Y<sub>2</sub>IrRh<sub>3</sub>Ge<sub>4</sub> [#21], indium-for-germanium substitution (InGe) (next to 1 Ge and 4 Rh), site fraction 1/12 / TM (remark: doubtful: it includes the strain energy of another functional's geometry) / substitution energy E<sub>sub</sub> 1.5 eV
LiBa2CuP2 [P-6m2], Zn substituting for Li, 1 in 4 / hybrid DFT (HSE06) (remark: doubtful: it includes the strain energy of another functional's geometry) / substitution energy E<sub>sub</sub> 0.8 eV
Pt<sub>2</sub>In<sub>3</sub> [#164], tantalum-for-indium substitution (TaIn) (6-fold site), site fraction 1/18 / DFT (PBEsol) / substitution energy E<sub>sub</sub> 1.0 eV
ScHf<sub>4</sub>N<sub>5</sub> [#12], phosphorus-for-nitrogen substitution (PN) (site 1 of 3), site fraction 1/15 / DFT (r2SCAN) (remark: doubtful) / substitution energy E<sub>sub</sub> 3.2 eV
La<sub>2</sub>Ni<sub>4</sub>GeP<sub>3</sub> [#35], antimony-for-phosphorus substitution (SbP) (site 3 of 3), site fraction 1/9 / GAM (remark: doubtful: it includes the strain energy of another functional's geometry) / substitution energy E<sub>sub</sub> 0.6 eV
InAl<sub>3</sub>B<sub>2</sub>As<sub>6</sub> [#1], mercury-for-boron substitution (HgB) (site 1 of 2), site fraction 1/4 / PET-OMat-S (machine-learned potential) / substitution energy E<sub>sub</sub> -1.1 eV
ZrPd<sub>2</sub>Sb [#194], arsenic-for-antimony substitution (AsSb), site fraction 1/8 / DFT (r2SCAN) / substitution energy E<sub>sub</sub> 0.2 eV
SnSi<sub>7</sub>C<sub>2</sub>Ge<sub>6</sub> [#8], nitrogen-for-carbon substitution (NC) (4-fold site), site fraction 1/6 / DFT-LDA (remark: doubtful: it includes the strain energy of another functional's geometry) / substitution energy E<sub>sub</sub> -1.1 eV